First-principles data

Ba4Hf3O10 in I4/mmm / r²SCAN / phononic thermal conductivity κph parallel to the crystallographic a axis at 300 K from the BTE at the r2SCAN level 5.36 W/m-K / phonon thermal conductivity along b at 300 K from r²SCAN Boltzmann transport calculations 5.36 W/m-K / r2SCAN BTE lattice thermal conductivity along c at 300 K 2.83 W/m-K / cutoff MFP giving half of the total lattice thermal conductivity at 300 K by the BTE with the r2SCAN meta-GGA 13.0 nm / average lattice thermal conductivity κL at 300 K without isotope scattering (Boltzmann transport equation, r2SCAN) 4.52 W/m-K / four-phonon scattering rate of heat-carrying phonons normalized to their total rate at 300 K (Boltzmann equation, r2SCAN functional) 13.9 %
rhombohedral FeF3 in R-3c / r²SCAN / total magnetic moment per atom 0.0 μ_B/atom
GdIrSi3 in I4mm, (1 0 0) face / r²SCAN / surface energy 1.3 J/m2
1T-NbTe2 / r2SCAN+rVV10 / width of the spectral range with hyperbolic behavior 0.00 eV / C* 5 / color coordinate L* 66 / a* 5 / b* 2 / plasma energy (minimum over polarisation directions) 1.41 eV
wurtz-stannite Cu2CdSiS4 / r2SCAN, an upper bound / potential well depth ΔE of the polar state 249.4 meV atom⁻¹ / polarisation switching energy barrier Eb 249.4 meV atom⁻¹
Fe4Ge3As in Pm, (0 1 1) face / r²SCAN / surface energy 1.3 J/m2
YAl7N8 in Cm / r²SCAN / mass per unit volume 3.59 g/cm³ / decomposition energy ΔEd (compound minus competing phases) 152 meV atom⁻¹ / cohesion energy 5.74 eV/atom
MgHgZn2Se4 in I-42m / Boltzmann equation in r2SCAN / proportion of κL due to wave-like phonon tunnelling at 300 K (Boltzmann equation, r2SCAN) 3.66 % / κL anisotropy (max/min) at 300 K from the r²SCAN phonon BTE 1.21 / smallest principal value of the lattice thermal conductivity tensor at 300 K calculated with the r²SCAN functional 2.36 W/m-K / mean relative phonon linewidth at 300 K (BTE, r2SCAN) 2.17 % / directionally averaged lattice thermal conductivity κL at 300 K from the r2SCAN phonon BTE 2.69 W/m-K